Calculated properties

rhombohedral AgNi$_{2}$Sb [R-3m, #166], at 4.5 GPa by DFT-LDA → density of states within about 0.2 eV of the Fermi level 0.536 states/eV per atom
tetragonal Tl$_{2}$SbBi [P4/mmm, #123], -1% uniaxial strain along [001] by GGA-PBEsol → density of states within about 0.2 eV of the Fermi level 0.480 states/eV per atom, mean Fermi velocity 6.527 10⁵ m/s, energy relative to the unstrained cell 0.236 meV/atom, uniaxial stress, positive in tension -0.399 GPa
orthorhombic NiCuZn$_{2}$ [Pmmm, #47], -2.4% biaxial strain in the (010) plane by vdW-DF-cx → density of states within about 0.2 eV of the Fermi level 0.394 states/eV per atom, mean Fermi velocity 6.672 10⁵ m/s, energy relative to the unstrained cell 1.793 meV/atom, mean in-plane stress, positive in tension -1.144 GPa
A15 Mo$_{3}$Ga, +1.5% uniaxial strain along [001] by GGA-PBEsol → density of states within about 0.2 eV of the Fermi level 0.458 states/eV per atom
monoclinic ordered Hf$_{0.5}$Ti$_{0.5}$NbC$_{2}$ [C2/m, #12], +2.4% biaxial strain in the (001) plane by GGA-PBEsol → density of states within about 0.2 eV of the Fermi level 0.333 states/eV per atom, energy relative to the unstrained cell 23.59 meV/atom, mean in-plane stress, positive in tension 13.97 GPa
SnSTe [P-6m2] by r2SCAN+rVV10 → density of states within about 0.2 eV of the Fermi level 0.388 states/eV per atom
trigonal ordered SnSSe$_{0.5}$Te$_{0.5}$ [P3m1, #156], +2% biaxial strain in the (0001) plane by GGA-PBE → density of states within about 0.2 eV of the Fermi level 0.225 states/eV per atom
trigonal InGaBAs$_{3}$ [P3m1, #156], on the lattice of InGaBP3 by SCAN → density of states within about 0.2 eV of the Fermi level 0.037 states/eV per atom